Simulation summary

We ran r2SCAN+D3(BJ) on the (100) facet of Cd5Se4Te in I-4, no. 82 (slab thickness = 14.6 Å) and found that its electron affinity is 4.66 eV.